Compound  Space group  System  Theory  Remark  Result
BaSrPd2Ag  C2  -  HSE  -  density of electronic states g(E) within roughly 0.4 eV on either side of the Fermi level 0.307 states/eV per atom; highest Γ-point phonon frequency of the simulation cell 136.9 cm-1; mixing energy relative to Sr₂Pd₂Ag and Ba₂Pd₂Ag in the Immm structure 3.354 meV atom⁻¹
Hf2Al  Amm2  -  BEEF-vdW  -  density of electronic states g(E) within roughly 0.4 eV on either side of the Fermi level 0.687 states/eV per atom
Si₅C  P6̄m2  uniaxial strain ∥ [11̄00]: -2%  MVS  -  density of electronic states g(E) within roughly 0.4 eV on either side of the Fermi level 0.095 states/eV per atom
HfAsBi  P4/nmm  -  r²SCAN  doubtful  density of electronic states g(E) within roughly 0.4 eV on either side of the Fermi level 0.168 states/eV per atom
Lu₁₀CuAu  I4/mmm  uniaxial strain ∥ [001]: +2.4%  vdW-DF-C09  -  density of electronic states g(E) within roughly 0.4 eV on either side of the Fermi level 1.294 states/eV per atom
Au₂B  Pnnm  -  vdW-DF-cx  -  density of electronic states g(E) within roughly 0.4 eV on either side of the Fermi level 0.329 states/eV per atom; highest Γ-point phonon frequency of the simulation cell 545.2 cm-1
TiRu  Cmmm  -  BLYP  -  density of electronic states g(E) within roughly 0.4 eV on either side of the Fermi level 0.890 states/eV per atom
TiVC  I-42d  -  HSE12s  -  density of electronic states g(E) within roughly 0.4 eV on either side of the Fermi level 0.387 states/eV per atom
Ta₂VN₃  P6₃/mmc  -  HSE  -  density of electronic states g(E) within roughly 0.4 eV on either side of the Fermi level 0.253 states/eV per atom
Sc4Ga5Si3  Cm  -  r²SCAN+D3(BJ)  -  density of electronic states g(E) within roughly 0.4 eV on either side of the Fermi level 0.500 states/eV per atom
Cd3FeCu2O6  C2/m  -  HSE  -  density of electronic states g(E) within roughly 0.4 eV on either side of the Fermi level 0.023 states/eV per atom; spin polarization near EF 97.14 %; maximum local spin moment 3.573 μB
Pb₂GeSn  R3̄m  -  BEEF-vdW  -  density of electronic states g(E) within roughly 0.4 eV on either side of the Fermi level 0.288 states/eV per atom
Pd6In3Hf2Ga  Cmmm  -  MS0  -  density of electronic states g(E) within roughly 0.4 eV on either side of the Fermi level 0.343 states/eV per atom
NbCo₃  Fmmm  -  r²SCAN+rVV10  -  density of electronic states g(E) within roughly 0.4 eV on either side of the Fermi level 0.862 states/eV per atom; spin polarization near EF -62.01 %; maximum local spin moment 1.263 μB
MgHfCuZn  Imm2  -  GGA-PBEsol  -  density of electronic states g(E) within roughly 0.4 eV on either side of the Fermi level 0.366 states/eV per atom
GaB₂N₂Sb  P3m1  -  r²SCAN+rVV10  -  density of electronic states g(E) within roughly 0.4 eV on either side of the Fermi level 0.146 states/eV per atom